We ran r2SCAN+U on manganese gallate (MnGa<sub>2</sub>O<sub>4</sub>) [Fd-3m] and found that its average linear thermal expansion coefficient at 1000 K is 8.7 ppm/K and its average linear thermal expansion coefficient at 1300 K is 8.8 ppm/K.

We ran r2SCAN on 2H-CuO<sub>2</sub>Y [P6<sub>3</sub>/mmc] and found that its average linear thermal expansion coefficient at 100 K is -1.2 ppm/K, its average linear thermal expansion coefficient at 200 K is 1.2 ppm/K, its average linear thermal expansion coefficient at 300 K is 2.5 ppm/K, its average linear thermal expansion coefficient at 400 K is 3.2 ppm/K, its average linear thermal expansion coefficient at 500 K is 3.5 ppm/K and its average linear thermal expansion coefficient at 700 K is 3.9 ppm/K.

We ran r2SCAN+U on Ba<sub>3</sub>NiO<sub>4</sub> [R-3] and found that its average linear thermal expansion coefficient at 100 K is 12.1 ppm/K, its average linear thermal expansion coefficient at 200 K is 15.6 ppm/K, its average linear thermal expansion coefficient at 300 K is 16.7 ppm/K, its average linear thermal expansion coefficient at 400 K is 17.2 ppm/K, its average linear thermal expansion coefficient at 500 K is 17.4 ppm/K and its average linear thermal expansion coefficient at 700 K is 17.6 ppm/K.

When B<sub>6</sub>Co<sub>21</sub>W<sub>2</sub> [Fm-3m] is calculated with r2SCAN, the average linear thermal expansion coefficient at 100 K is 3.5 ppm/K, the average linear thermal expansion coefficient at 200 K is 6.5 ppm/K, the average linear thermal expansion coefficient at 300 K is 7.8 ppm/K, the average linear thermal expansion coefficient at 400 K is 8.4 ppm/K, the average linear thermal expansion coefficient at 500 K is 8.7 ppm/K and the average linear thermal expansion coefficient at 700 K is 9.0 ppm/K.

We ran r2SCAN on L21 AlMnNi<sub>2</sub> and found that its average linear thermal expansion coefficient at 100 K is 5.0 ppm/K, its average linear thermal expansion coefficient at 200 K is 8.7 ppm/K, its average linear thermal expansion coefficient at 300 K is 9.9 ppm/K, its average linear thermal expansion coefficient at 400 K is 10.4 ppm/K, its average linear thermal expansion coefficient at 500 K is 10.6 ppm/K and its average linear thermal expansion coefficient at 700 K is 10.9 ppm/K.

When rhombohedral bismuth [R-3m] is calculated with r2SCAN+rVV10, the average linear thermal expansion coefficient at 100 K is 11.9 ppm/K, the average linear thermal expansion coefficient at 200 K is 12.4 ppm/K, the average linear thermal expansion coefficient at 300 K is 12.5 ppm/K, the average linear thermal expansion coefficient at 400 K is 12.5 ppm/K, the average linear thermal expansion coefficient at 500 K is 12.5 ppm/K and the average linear thermal expansion coefficient at 700 K is 12.5 ppm/K. In the lab, it shows a linear thermal expansion coefficient of 13.3 10⁻⁶/K.

When NiAs-type AlAs [P63/mmc] is calculated with r2SCAN, the average linear thermal expansion coefficient at 100 K is 8.9 ppm/K, the average linear thermal expansion coefficient at 200 K is 13.6 ppm/K, the average linear thermal expansion coefficient at 300 K is 15.0 ppm/K, the average linear thermal expansion coefficient at 400 K is 15.5 ppm/K, the average linear thermal expansion coefficient at 500 K is 15.8 ppm/K and the average linear thermal expansion coefficient at 700 K is 16.0 ppm/K. In experiments on AlAs (F-43m), the linear thermal expansion coefficient is 5.2 10⁻⁶/K (300 K).

We ran r2SCAN+rVV10 on 2H-niobium diselenide and found that its average linear thermal expansion coefficient at 100 K is 6.7 ppm/K, its average linear thermal expansion coefficient at 200 K is 8.2 ppm/K, its average linear thermal expansion coefficient at 300 K is 8.4 ppm/K, its average linear thermal expansion coefficient at 400 K is 8.3 ppm/K, its average linear thermal expansion coefficient at 500 K is 8.1 ppm/K and its average linear thermal expansion coefficient at 700 K is 7.7 ppm/K.